Relaxed structures from a DFT study of Zn on Hf's site near the interface of amorphous HfO2 on amorphous InGaZnO4

They can include metastable forms and reference structures, such as a clean host or a free molecule. Learned potentials proposed many of the starting structures, and made any amorphous part.

A periodic cell (Ga20Hf39In20O160Zn21, charge +1, net moment 1 μB), relaxed in r2SCAN:
260
Lattice="11 0 0 0 11 0 0 0 26.3517" pbc="T T T"
O 0.345 1.222 0.248
O 6.106 8.399 0.18
O 5.269 0.116 0.254
O 4.467 5.694 0.401
In 1.742 9.254 0.371
O 3.536 8.277 0.62
Ga 0.871 4.434 0.72
In 9.499 2.282 0.89
O 10.335 5.635 0.891
Zn 5.117 2.026 0.97
O 0.239 7.929 1.154
O 7.58 9.941 1.619
Zn 6.955 7.49 1.695
O 7.186 5.472 1.76
In 4.933 9.638 1.761
O 1.902 5.523 1.906
In 9.671 9.506 1.907
In 1.594 1.174 1.962
O 0.738 10.233 1.967
O 3.522 2.166 2.093
O 6.618 2.475 2.119
Zn 7.294 0.712 2.203
O 0.858 3.158 2.156
In 3.723 6.612 2.166
Ga 9.016 5.591 2.279
O 8.746 7.511 2.396
Ga 0.738 6.842 2.558
O 3.222 10.533 2.638
O 9.249 1.031 2.723
O 9.225 3.764 2.705
O 5.349 7.821 2.831
Zn 2.865 3.822 2.875
Zn 6.197 4.165 2.911
O 2.093 7.904 3.134
O 4.497 4.867 3.44
O 5.794 10.958 3.423
Zn 4.126 1.01 3.638
Ga 1.783 9.692 3.556
O 10.497 6.048 3.693
In 0.077 3.989 3.916
Zn 8.316 2.512 3.97
O 10.184 9.34 3.988
O 1.221 0.687 4.108
In 10.19 0.361 4.637
O 1.991 4.082 4.631
O 7.654 6.03 4.59
In 9.067 7.658 4.601
In 5.767 7.206 4.797
Ga 6.786 10.422 4.857
O 6.78 3.282 4.953
O 3.679 6.824 4.986
O 7.224 8.696 5.036
O 10.149 2.69 5.237
O 8.161 0.677 5.277
O 3.73 1.791 5.355
O 2.236 9.56 5.382
In 3.661 4.806 5.571
Ga 7.246 4.802 5.894
Zn 5.435 2.156 6.034
In 2.042 0.673 6.114
Ga 2.995 8.056 6.113
O 5.935 0.111 6.358
O 5.624 5.57 6.35
O 0.009 10.736 6.524
O 9.854 7.559 6.553
O 4.742 8.466 6.771
Zn 0.336 8.81 6.86
Ga 10.596 3.092 6.992
Ga 7.713 0.973 7.122
O 0.04 4.811 7.449
O 8.319 4.877 7.399
O 1.778 7.488 7.355
Ga 4.854 10.145 7.505
O 0.976 1.959 7.619
O 3.249 4.535 7.606
Ga 9.704 6.121 7.637
O 6.45 2.279 7.686
O 3.131 10.766 7.748
O 9.175 2.169 7.801
Zn 5.543 6.947 7.751
Zn 1.719 5.66 8.077
O 8.455 10.593 8.09
In 10.391 0.412 8.463
O 7.199 7.253 8.7
In 7.769 3.474 8.939
O 0.566 9.55 8.877
O 5.74 10.423 9.071
Zn 1.987 2.301 9.189
Ga 4.163 4.544 9.282
O 4.502 6.448 9.292
In 7.546 9.183 9.27
Ga 2.351 10.017 9.277
O 10.232 6.694 9.37
Zn 5.47 1.412 9.452
O 3.903 2.685 9.562
O 6.074 4.471 10.037
O 3.619 8.909 9.993
O 2.374 5.423 10.128
Ga 10.869 8.353 10.118
O 2.114 0.483 10.31
O 7.157 1.952 10.279
O 10.08 0.946 10.431
O 8.982 3.981 10.611
In 6.318 6.588 10.57
Ga 3.139 7.154 10.567
O 9.241 9.053 10.632
Ga 9.603 5.702 10.809
O 1.309 2.78 10.969
O 1.376 7.918 11.099
O 6.461 8.769 11.104
Ga 4.902 9.859 11.085
O 5.033 0.684 11.317
In 8.294 0.646 11.368
Zn 0.62 0.588 11.59
In 3.358 1.842 11.588
Zn 6.763 3.343 11.709
Ga 1.686 4.433 11.652
O 8.158 6.443 11.653
O 10.972 5.217 11.931
O 4.535 6.746 11.912
O 3.471 3.918 12.154
In 9.862 3.229 12.45
In 8.559 8.45 12.579
O 0.226 9.934 12.583
O 4.19 9.411 12.752
O 7.917 2.168 12.898
Ga 4.465 5.206 12.892
Ga 1.026 8.318 12.977
O 8.072 10.511 13.05
O 10.738 1.54 13.214
O 6.195 4.53 13.165
O 2.603 0.994 13.329
O 1.986 6.662 13.439
O 10.363 7.473 13.387
Zn 5.482 8.219 13.411
O 1.136 3.898 13.606
Zn 7.757 5.808 13.742
O 7.186 7.636 13.871
O 9.364 4.593 14.011
Zn 10.216 10.71 13.972
Hf 0.201 5.714 14.145
Zn 3.263 10.303 14.136
Hf 1.388 2.099 14.463
Hf 7.415 0.984 14.628
O 4.249 5.483 14.723
O 1.834 8.837 14.721
O 5.643 2.251 15.049
Hf 2.986 7.101 15.233
O 4.7 8.195 15.27
Hf 5.682 4.227 15.393
O 8.936 10.879 15.434
O 0.629 0.298 15.541
O 7.336 5.227 15.734
O 6.06 10.823 15.683
O 8.412 2.356 15.76
O 2.854 2.59 15.828
O 1.645 5.635 15.839
O 10.201 6.01 15.942
O 0.066 2.774 15.953
O 3.311 10.711 16.052
Hf 9.198 4.258 16.21
Hf 4.496 1.245 16.484
Hf 9.978 1.138 16.627
Hf 5.868 9.016 16.678
Hf 1.308 9.714 16.681
O 7.573 8.088 16.891
O 2.441 7.84 17.091
O 10.828 8.244 17.16
O 5.358 4.244 17.32
Hf 1.746 3.322 17.458
Hf 0.627 6.393 17.466
O 10.88 4.324 17.674
O 5.136 7.372 17.844
O 10.432 10.575 17.873
O 5.835 1.449 17.992
O 8.314 4.582 17.985
Hf 6.782 6.066 18.12
Hf 9.05 8.758 18.13
O 3.452 2.244 18.234
O 9.324 1.954 18.374
O 5.1 9.898 18.429
O 2.194 10.204 18.363
O 1.018 1.932 18.636
O 2.128 5.085 18.554
O 7.954 10.394 18.612
Hf 3.618 8.444 18.897
Hf 5.192 3.195 19.119
O 8.136 7.171 19.173
Hf 9.819 3.772 19.334
O 10.608 6.094 19.357
O 1.713 7.654 19.532
Hf 2.536 0.835 19.646
Hf 6.286 0.256 19.678
Hf 9.615 0.389 19.716
O 5.852 5.257 19.667
O 9.999 8.915 20.033
O 6.822 2.444 20.11
O 4.528 1.25 20.324
Hf 1.408 5.68 20.374
O 0.475 0.107 20.644
O 8.633 4.769 20.57
O 4.26 7.554 20.584
O 2.984 9.838 20.55
O 4.128 3.814 20.75
O 0.44 3.979 20.719
Hf 0.944 9.021 20.779
O 9.618 2.196 20.855
Hf 9.267 6.732 20.909
O 8.03 0.129 21.001
O 5.857 9.879 21.335
O 2.25 1.956 21.352
Hf 4.716 5.688 21.557
Hf 7.545 3.437 21.696
O 0.212 7.131 21.711
O 7.885 7.901 21.847
Hf 0.366 2.192 21.91
O 2.573 5.991 21.965
Hf 4.166 9.129 22.169
Hf 4.094 2.33 22.285
O 6.559 5.126 22.252
Hf 7.534 9.818 22.493
O 1.973 8.821 22.622
O 4.027 0.189 22.76
O 6.107 2.377 22.822
O 9.044 5.734 22.82
O 9.745 9.783 22.835
O 5.166 7.325 22.973
O 4.141 4.284 23.174
O 8.591 2.926 23.366
O 0.649 0.885 23.486
O 0.358 3.402 23.5
Hf 7.311 6.679 23.495
Hf 1.521 6.936 23.494
O 9.211 10.711 23.623
Zn 1.115 10.123 23.921
O 6.523 0.118 24.236
O 7.326 8.644 24.213
O 3.291 2.095 24.309
O 4.181 9.2 24.346
Hf 9.665 4.44 24.384
O 0.131 5.967 24.575
Hf 4.207 0.179 24.746
Hf 7.157 2.128 24.669
O 3.035 6.363 24.661
O 5.944 5.819 24.842
O 0.762 8.436 24.915
Hf 1.233 2.121 25.012
Hf 4.015 4.373 25.15
O 8.538 6.235 25.229
Hf 4.675 7.417 25.293
O 2.332 10.907 25.506
O 5.518 2.963 25.626
O 8.214 3.607 25.756
O 10.733 3.462 25.891
Hf 10.187 7.28 25.875
Hf 7.391 9.953 25.855
O 2.267 3.769 25.979
O 8.134 0.969 26.107
O 9.223 9.067 26.136
Zn 6.982 5.027 26.271

A periodic cell (Ga20Hf39In20O160Zn21, charge +1, net moment 1 μB), relaxed in HSE06:
260
Lattice="11 0 0 0 11 0 0 0 26.3517" pbc="T T T"
O 6.107 8.416 0.18
O 5.259 0.117 0.265
O 0.37 1.236 0.266
O 4.457 5.713 0.39
In 1.741 9.255 0.368
O 3.533 8.287 0.616
Ga 0.879 4.421 0.723
In 9.515 2.275 0.891
O 10.356 5.641 0.884
Zn 5.109 2.025 0.978
O 0.243 7.931 1.146
O 7.616 9.942 1.61
O 7.196 5.472 1.747
Zn 6.957 7.488 1.691
In 4.925 9.634 1.757
O 1.911 5.519 1.898
In 9.68 9.469 1.901
In 1.587 1.173 1.985
O 0.739 10.225 1.965
O 3.507 2.153 2.106
Zn 7.303 0.709 2.206
O 6.584 2.464 2.157
O 0.866 3.161 2.167
In 3.719 6.616 2.152
Ga 9.027 5.586 2.26
O 8.75 7.497 2.398
Ga 0.739 6.829 2.539
O 3.224 10.52 2.639
O 9.242 1.065 2.737
O 9.237 3.772 2.69
O 5.344 7.816 2.816
Zn 2.874 3.82 2.884
Zn 6.199 4.178 2.908
O 2.09 7.892 3.118
O 4.495 4.887 3.438
O 5.805 10.929 3.418
Ga 1.792 9.679 3.542
Zn 4.137 0.99 3.638
O 10.506 6.041 3.679
In 0.084 3.994 3.915
Zn 8.327 2.532 3.971
O 10.146 9.337 3.978
O 1.204 0.675 4.108
In 10.18 0.347 4.627
O 1.997 4.096 4.634
O 7.647 6.027 4.596
In 9.055 7.648 4.597
In 5.768 7.199 4.775
Ga 6.791 10.411 4.861
O 6.79 3.284 4.974
O 3.69 6.855 4.983
O 7.213 8.681 5.028
O 10.155 2.706 5.231
O 8.166 0.656 5.287
O 3.733 1.739 5.364
O 2.214 9.552 5.369
In 3.644 4.856 5.563
Ga 7.236 4.809 5.905
Zn 5.441 2.145 6.034
In 2.034 0.654 6.105
Ga 2.997 8.073 6.116
O 5.617 5.59 6.335
O 5.943 0.101 6.359
O 9.851 7.527 6.536
O 10.996 10.727 6.516
O 4.728 8.479 6.781
Zn 0.325 8.793 6.846
Ga 10.599 3.073 6.989
Ga 7.713 0.962 7.124
O 1.773 7.476 7.33
O 8.302 4.876 7.415
O 0.033 4.792 7.454
Ga 4.849 10.154 7.506
O 0.974 1.94 7.607
O 3.262 4.555 7.59
Ga 9.703 6.101 7.633
O 6.458 2.264 7.694
Zn 5.527 6.959 7.75
O 3.116 10.746 7.737
O 9.177 2.162 7.802
Zn 1.716 5.652 8.069
O 8.445 10.586 8.101
In 10.38 0.39 8.448
O 7.171 7.279 8.71
In 7.77 3.458 8.944
O 0.56 9.533 8.872
O 5.731 10.422 9.07
Zn 1.993 2.279 9.178
Ga 4.164 4.549 9.272
O 4.495 6.445 9.298
In 7.533 9.191 9.286
Ga 2.341 10.011 9.273
O 10.211 6.672 9.371
Zn 5.471 1.414 9.466
O 3.901 2.7 9.558
O 6.08 4.481 10.026
O 3.6 8.91 10.007
O 2.368 5.426 10.127
Ga 10.861 8.333 10.106
O 2.111 0.48 10.296
O 7.157 1.953 10.294
O 10.078 0.909 10.409
O 8.956 3.969 10.646
In 6.309 6.596 10.562
Ga 3.136 7.15 10.572
O 9.236 9.023 10.626
Ga 9.581 5.692 10.817
O 1.323 2.775 10.96
O 1.362 7.909 11.095
O 6.446 8.775 11.102
Ga 4.887 9.862 11.086
O 4.997 0.687 11.307
In 8.318 0.687 11.384
Zn 0.616 0.591 11.578
In 3.344 1.855 11.579
Ga 1.675 4.43 11.639
O 8.139 6.443 11.647
Zn 6.788 3.379 11.706
O 10.96 5.208 11.928
O 4.532 6.738 11.909
O 3.451 3.922 12.167
In 9.855 3.254 12.495
In 8.557 8.456 12.563
O 0.236 9.941 12.587
O 4.195 9.421 12.758
O 7.922 2.183 12.912
Ga 4.455 5.205 12.894
Ga 1.013 8.319 12.969
O 8.091 10.525 13.035
O 10.735 1.554 13.204
O 6.184 4.537 13.178
O 2.597 1.014 13.321
O 1.976 6.675 13.441
O 10.354 7.477 13.377
Zn 5.487 8.235 13.416
O 1.111 3.903 13.612
Zn 7.742 5.829 13.757
O 7.199 7.663 13.862
O 9.357 4.614 14.024
Zn 10.218 10.722 13.968
Hf 0.201 5.727 14.146
Zn 3.244 10.316 14.124
Hf 1.382 2.103 14.465
Hf 7.416 0.992 14.636
O 4.242 5.488 14.723
O 1.828 8.841 14.722
O 5.644 2.26 15.07
Hf 2.984 7.116 15.228
O 4.707 8.192 15.275
Hf 5.673 4.236 15.4
O 8.931 10.892 15.432
O 0.621 0.299 15.539
O 7.33 5.227 15.741
O 6.057 10.83 15.685
O 8.42 2.361 15.763
O 2.846 2.588 15.833
O 1.642 5.659 15.831
O 10.205 6.01 15.947
O 0.072 2.769 15.963
O 3.303 10.722 16.048
Hf 9.194 4.267 16.215
Hf 4.495 1.243 16.492
Hf 9.977 1.138 16.63
Hf 5.874 9.015 16.681
Hf 1.316 9.716 16.679
O 7.579 8.096 16.9
O 2.451 7.85 17.088
O 10.837 8.244 17.168
O 5.363 4.252 17.33
Hf 1.741 3.312 17.465
Hf 0.63 6.389 17.466
O 10.878 4.322 17.674
O 5.15 7.379 17.851
O 10.429 10.574 17.869
O 5.833 1.45 18
O 8.317 4.586 17.99
Hf 6.782 6.063 18.137
Hf 9.058 8.759 18.133
O 3.454 2.243 18.234
O 9.332 1.949 18.378
O 5.102 9.899 18.423
O 2.197 10.198 18.368
O 2.118 5.082 18.549
O 1.027 1.927 18.645
O 7.961 10.394 18.619
Hf 3.623 8.446 18.899
Hf 5.193 3.191 19.123
O 8.145 7.172 19.178
Hf 9.823 3.764 19.337
O 10.611 6.089 19.362
O 1.723 7.643 19.527
Hf 2.539 0.831 19.65
Hf 6.291 0.257 19.679
Hf 9.62 0.381 19.719
O 5.853 5.253 19.676
O 10.008 8.926 20.031
O 6.817 2.441 20.121
O 4.528 1.248 20.324
Hf 1.405 5.677 20.372
O 2.991 9.831 20.546
O 0.488 0.102 20.645
O 8.64 4.759 20.573
O 4.26 7.553 20.589
O 0.442 3.974 20.719
O 4.141 3.81 20.758
Hf 0.953 9.015 20.765
O 9.634 2.184 20.853
Hf 9.27 6.723 20.909
O 8.032 0.124 20.999
O 5.864 9.877 21.336
O 2.257 1.954 21.355
Hf 4.715 5.686 21.566
Hf 7.534 3.447 21.702
O 0.22 7.129 21.7
Hf 0.374 2.186 21.911
O 7.902 7.904 21.854
O 2.573 5.986 21.959
Hf 4.173 9.123 22.163
Hf 4.099 2.325 22.287
O 6.559 5.133 22.259
Hf 7.536 9.815 22.49
O 1.973 8.818 22.61
O 4.035 0.185 22.763
O 6.109 2.381 22.836
O 9.041 5.734 22.817
O 9.739 9.809 22.861
O 5.176 7.329 22.968
O 4.141 4.278 23.175
O 8.582 2.937 23.365
O 0.659 0.888 23.492
O 0.356 3.393 23.504
Hf 7.315 6.685 23.495
Hf 1.527 6.936 23.487
O 9.197 10.732 23.61
Zn 1.149 10.124 23.917
O 7.33 8.654 24.212
O 6.52 0.127 24.258
O 3.3 2.084 24.315
O 4.181 9.196 24.336
Hf 9.673 4.438 24.379
O 0.135 5.967 24.558
O 3.045 6.367 24.647
Hf 4.214 0.169 24.745
Hf 7.157 2.136 24.679
O 5.949 5.834 24.847
O 0.776 8.427 24.914
Hf 1.241 2.122 25.015
Hf 4.018 4.384 25.147
O 8.552 6.233 25.221
Hf 4.676 7.423 25.297
O 2.336 10.891 25.502
O 5.523 2.983 25.641
O 8.227 3.604 25.75
O 10.735 3.458 25.895
Hf 10.201 7.278 25.863
Hf 7.405 9.957 25.861
O 2.271 3.771 25.971
O 8.137 0.98 26.12
O 9.232 9.055 26.131
Zn 6.997 5.022 26.259

A periodic cell (Ga20Hf39In20O160Zn21, charge +1, net moment 1 μB), relaxed in HSE06:
260
Lattice="11 0 0 0 11 0 0 0 26.3517" pbc="T T T"
O 6.121 8.379 0.18
O 5.398 0.061 0.261
In 1.813 9.233 0.285
O 4.447 5.701 0.414
Ga 0.877 4.403 0.713
O 3.548 8.25 0.659
In 9.464 2.245 0.861
O 10.368 5.621 0.867
Zn 5.201 1.992 0.983
O 0.272 7.926 1.142
O 7.65 9.915 1.582
In 1.754 1.06 1.694
Zn 6.985 7.481 1.704
O 7.225 5.452 1.775
In 4.945 9.601 1.763
O 1.893 5.448 1.949
In 9.722 9.535 1.888
O 0.793 10.229 1.89
O 0.895 2.98 2.029
O 3.599 2.108 2.083
O 6.707 2.453 2.108
Zn 7.322 0.658 2.243
In 3.718 6.581 2.202
Ga 9.059 5.56 2.258
O 8.808 7.499 2.324
Ga 0.741 6.816 2.535
O 9.29 3.717 2.646
O 9.28 0.986 2.692
O 3.272 10.474 2.666
Zn 2.921 3.741 2.849
O 5.369 7.786 2.824
Zn 6.24 4.138 2.919
O 2.085 7.873 3.133
O 4.519 4.821 3.428
O 5.838 10.917 3.419
Ga 1.787 9.683 3.535
O 10.511 5.976 3.649
Zn 4.131 0.95 3.655
In 0.146 3.891 3.808
O 10.222 9.314 3.945
Zn 8.374 2.498 3.963
O 1.263 0.611 4.081
In 10.241 0.336 4.606
O 2.024 4.019 4.581
O 7.689 6.021 4.575
In 9.108 7.63 4.56
In 5.806 7.193 4.786
O 6.83 3.276 4.941
O 3.716 6.804 4.947
Ga 6.833 10.394 4.857
O 7.271 8.668 4.992
O 10.201 2.666 5.186
O 8.208 0.648 5.261
O 3.767 1.73 5.368
O 2.207 9.497 5.378
In 3.668 4.802 5.53
Ga 7.277 4.8 5.885
Zn 5.477 2.128 6.025
In 2.057 0.621 6.086
Ga 3.021 8.022 6.084
O 5.98 0.08 6.346
O 5.652 5.573 6.311
O 9.903 7.503 6.5
O 0.012 10.71 6.505
O 4.765 8.45 6.73
Zn 0.38 8.774 6.813
Ga 10.637 3.047 6.951
Ga 7.752 0.949 7.107
O 1.817 7.437 7.322
O 0.072 4.762 7.424
O 8.337 4.863 7.397
Ga 4.877 10.123 7.481
O 1.008 1.917 7.583
O 3.299 4.523 7.559
Ga 9.752 6.078 7.601
O 6.497 2.252 7.672
Zn 5.545 6.93 7.739
O 3.147 10.718 7.717
O 9.212 2.148 7.775
Zn 1.752 5.619 8.056
O 8.468 10.569 8.085
In 10.405 0.366 8.437
O 7.176 7.272 8.705
In 7.799 3.442 8.931
O 0.589 9.506 8.851
O 5.749 10.403 9.047
Zn 2.016 2.255 9.162
Ga 4.191 4.526 9.254
O 4.504 6.423 9.278
O 10.232 6.649 9.346
In 7.552 9.182 9.279
Ga 2.366 9.993 9.257
Zn 5.49 1.387 9.454
O 3.924 2.679 9.546
O 6.1 4.468 10.007
O 3.619 8.891 10.002
O 2.378 5.403 10.105
Ga 10.883 8.308 10.085
O 2.126 0.461 10.28
O 7.172 1.94 10.283
O 10.09 0.884 10.396
O 8.975 3.953 10.633
In 6.315 6.588 10.555
Ga 3.142 7.13 10.556
O 9.26 8.998 10.612
Ga 9.595 5.679 10.798
O 1.341 2.753 10.943
O 1.375 7.891 11.091
O 6.465 8.771 11.096
Ga 4.898 9.84 11.094
O 5.006 0.666 11.294
In 8.334 0.683 11.387
Zn 0.629 0.583 11.57
In 3.356 1.841 11.572
Ga 1.679 4.41 11.621
O 8.15 6.426 11.63
Zn 6.784 3.368 11.694
O 10.972 5.199 11.916
O 4.533 6.727 11.889
O 3.455 3.913 12.155
In 9.853 3.253 12.499
In 8.565 8.445 12.549
O 0.261 9.944 12.601
O 4.205 9.411 12.767
O 7.918 2.178 12.91
Ga 4.449 5.204 12.888
Ga 1.018 8.313 12.968
O 8.122 10.518 13.038
O 10.739 1.553 13.194
O 6.175 4.53 13.165
O 2.603 1.014 13.318
O 10.361 7.469 13.365
Zn 5.491 8.234 13.448
O 1.978 6.679 13.46
O 1.119 3.9 13.603
Zn 7.74 5.815 13.734
O 7.205 7.649 13.842
O 9.361 4.616 14.019
Zn 10.213 10.725 13.966
Hf 0.205 5.721 14.146
Zn 3.24 10.313 14.124
Hf 1.382 2.101 14.463
Hf 7.418 1.002 14.652
O 4.237 5.499 14.715
O 1.826 8.839 14.74
O 5.641 2.273 15.081
Hf 2.973 7.116 15.255
O 4.698 8.191 15.296
Hf 5.666 4.249 15.401
O 8.938 10.918 15.444
O 0.619 0.311 15.553
O 7.327 5.231 15.712
O 6.057 10.845 15.698
O 8.418 2.378 15.772
O 2.842 2.604 15.829
O 1.636 5.648 15.856
O 10.201 6.025 15.938
O 0.074 2.794 15.954
O 3.307 10.726 16.041
Hf 9.173 4.292 16.22
Hf 4.475 1.262 16.492
Hf 9.983 1.166 16.647
Hf 5.834 9.042 16.713
Hf 1.303 9.72 16.687
O 7.539 8.121 16.921
O 2.419 7.854 17.117
O 10.809 8.265 17.178
O 5.355 4.3 17.334
Hf 1.72 3.35 17.451
Hf 0.601 6.407 17.478
O 10.846 4.34 17.68
O 5.11 7.413 17.89
O 10.385 10.595 17.897
O 5.795 1.485 18.008
O 8.29 4.628 17.992
O 3.423 2.289 18.237
Hf 6.741 6.095 18.159
Hf 9.033 8.784 18.152
O 9.301 1.981 18.385
O 5.056 9.935 18.442
O 2.191 10.237 18.355
O 0.996 1.94 18.6
O 2.077 5.118 18.57
O 7.916 10.413 18.643
Hf 3.576 8.473 18.949
Hf 5.152 3.235 19.128
O 8.108 7.199 19.192
Hf 9.795 3.799 19.35
O 10.576 6.108 19.372
Hf 2.491 0.864 19.639
O 1.68 7.697 19.59
Hf 6.228 0.283 19.682
Hf 9.553 0.417 19.725
O 5.814 5.283 19.696
O 6.776 2.497 20.121
O 9.964 8.906 20.054
O 4.482 1.291 20.333
Hf 1.357 5.699 20.4
O 0.418 0.143 20.648
O 8.616 4.806 20.59
O 4.212 7.577 20.634
O 2.931 9.897 20.568
O 0.409 3.975 20.722
O 4.089 3.854 20.766
O 9.586 2.21 20.861
Hf 9.231 6.774 20.915
Hf 0.917 9.062 20.861
O 7.95 0.169 21.017
O 5.779 9.891 21.306
O 2.204 1.957 21.372
Hf 4.657 5.719 21.588
Hf 7.493 3.503 21.696
O 0.165 7.131 21.739
Hf 0.321 2.158 21.932
O 7.806 7.905 21.856
O 2.517 5.969 22.002
Hf 4.056 9.184 22.236
Hf 4.056 2.347 22.281
O 6.511 5.189 22.268
Hf 7.413 9.825 22.447
O 2.024 8.734 22.574
O 9.643 9.742 22.605
O 4.038 0.211 22.81
O 6.079 2.422 22.823
O 8.992 5.763 22.863
O 5.114 7.409 23.051
O 4.122 4.305 23.192
O 8.57 2.973 23.344
O 0.34 3.443 23.496
Hf 7.272 6.715 23.522
Hf 1.508 7.008 23.486
O 9.253 10.565 23.543
O 0.543 0.879 23.555
O 6.491 0.145 24.216
O 7.327 8.692 24.22
O 3.217 2.099 24.25
Hf 9.66 4.47 24.383
O 4.058 9.273 24.466
Hf 7.133 2.162 24.634
O 0.093 6.042 24.599
O 2.994 6.4 24.692
Hf 4.193 0.245 24.807
O 5.911 5.826 24.855
O 0.677 8.585 24.938
Hf 1.202 2.157 24.955
Zn 10.767 10.529 24.955
Hf 4.007 4.399 25.158
O 8.507 6.307 25.278
Hf 4.639 7.437 25.312
O 5.455 2.898 25.602
O 8.186 3.64 25.718
Hf 7.334 9.991 25.846
O 10.719 3.422 25.907
Hf 10.181 7.309 25.895
O 2.533 0.21 26.038
O 8.137 0.982 26.027
O 2.257 3.778 25.961
O 9.347 9.269 26.046
O 0.098 1.003 26.321
Zn 7.01 5.091 26.27
